Simulation summary

Formula & Symmetry & Case & Functional & Remark & Result & observed \\
\hline
CdTe3Zn2 & Cm & neutral missing cadmium atom (site 1 of 2), supercell size: 36 atoms & DFT-PBE & - & mean outward relaxation of the nearest neighbours around the defect -0.281 angstrom; largest host-atom relaxation distance 0.338 angstrom & - \\
monoclinic HfO2 (010) & P2_1/c & 5.2 Å thick film & PET-MAD-S 1.6 (machine-learned potential) & - & surface energy 2.77 J m⁻² & - \\
In & I4/mmm & - & PET-OMAD-S (machine-learned potential) & doubtful & Hill shear modulus 5.58 GPa; Hill Young's modulus EH 16.02 GPa; elastic stiffness coefficient c11 55.00 GPa; elastic stiffness coefficient c12 28.62 GPa; elastic stiffness coefficient c13 41.47 GPa; elastic stiffness coefficient c33 45.65 GPa & shear modulus 3.68 GPa (A6), Young's modulus 10.8 GPa (in tension), C11 45.4 GPa (body-centered tetragonal, single crystal, 298 K, adiabatic), C12 40.06 GPa (bct, single crystal, 300 K), C13 40.5 GPa (single crystal, 293 K), C33 44.3 GPa (tetragonal, single crystal, 300 K, adiabatic) \\
O7Sc2Ti2 & C2/m & - & MACE-MPA-0 (machine-learned potential) & - & atomic volume 13.5 A^3/atom & - \\